Simulation summary

r2SCAN meta-GGA predicts that Fe8Si (I4/mmm) (remark: elastically unstable) has an elastic constant (C11) of 322 GPa, an elastic constant (C12) of 75.7 GPa, an elastic constant (C13) of 117 GPa, an elastic constant (C33) of 261 GPa, an elastic constant (C44) of 56.3 GPa and an elastic constant (C66) of -28.4 GPa. r2SCAN meta-GGA gives Nb6IrAl (Pm-3) an elastic constant (C11) of 372 GPa, an elastic constant (C12) of 115 GPa and an elastic constant (C44) of 77.0 GPa. r²SCAN+rVV10 predicts that Rb3VS4 (Pnma) has an elastic constant (C11) of 38.4 GPa, an elastic constant (C12) of 16.6 GPa, an elastic constant (C13) of 12.6 GPa, an elastic constant (C22) of 29.1 GPa, an elastic constant (C23) of 15.4 GPa and an elastic constant (C33) of 36.5 GPa. r²SCAN+rVV10 gives indium sulfide (Imm2) an elastic constant (C44) of 20.4 GPa, an elastic constant (C55) of 23.6 GPa and an elastic constant (C66) of 5.7 GPa. r²SCAN+rVV10 gives Cd4TeSe3 (Pmm2) an elastic constant (C44) of 20.8 GPa, an elastic constant (C55) of 20.7 GPa and an elastic constant (C66) of 8.0 GPa. r²SCAN+rVV10 predicts that Y3Te2Se (C2/m) has an elastic constant (C11) of 111 GPa, an elastic constant (C12) of 42.5 GPa, an elastic constant (C13) of 58.4 GPa, an elastic constant (C22) of 112 GPa, an elastic constant (C23) of 57.8 GPa and an elastic constant (C33) of 99.3 GPa. r2SCAN meta-GGA gives PdPt2Te4 (C2/m) an elastic constant (C46) of -2.4 GPa. r2SCAN meta-GGA predicts that Y4GaCSb (Cmcm) has an elastic constant (C44) of 30.8 GPa, an elastic constant (C55) of 74.3 GPa and an elastic constant (C66) of 34.1 GPa.